{"compound": "rhombohedral ScZrP2", "space_group": "R-3m", "system": "uniaxial strain ε = -1.2% along [0001]", "method": "SG4", "V/N [Å³ per atom]": 17.8}
{"compound": "HfZr5C6", "space_group": "C2/m", "system": "+2.25% biaxial strain in the (100) plane", "method": "r2SCAN", "V/N [Å³ per atom]": 13.4}
{"compound": "CuCl2", "system": "sheet, +2.4% uniaxial strain in its plane, at right angles to a shortest lattice vector", "method": "r2SCAN", "remark": "doubtful", "maximum local spin moment [μB]": 0.550}
{"compound": "orthorhombic Fe7Pd", "space_group": "Pmmm", "method": "rVV10", "remark": "without LO-TO splitting", "top zone-centre optical mode [cm⁻¹]": 295}